DFT results

Calculations on In on Ge's site in Ag2HgGeTe2S2 (space group C2) with the study of a defect (r2SCAN+rVV10, against HSE06's band edges) yield a ΔE_f of the defect at midgap under optimal growth conditions for its formation of 0.60 eV. Calculations on O(i) in Hg3SeS2 (space group Cc) with the study of a defect (r2SCAN+rVV10, against HSE06's band edges) yield a ΔE_f of the defect at midgap under optimal growth conditions for its formation of 1.37 eV and an energy to form the interstitial from its elemental reservoir at a mid-gap Fermi level of -0.29 eV. With the study of a defect (r2SCAN, against HSE06's band edges), we obtain for V(N) in CaZrN2 (space group R-3m) a ΔE_f of the defect at midgap under optimal growth conditions for its formation of -1.14 eV. With the study of a defect (r2SCAN+rVV10, against HSE06's band edges), we obtain for Zn(In) in AgMg2InTe4 (space group I-42m) a ΔE_f of the defect at midgap under optimal growth conditions for its formation of 0.32 eV.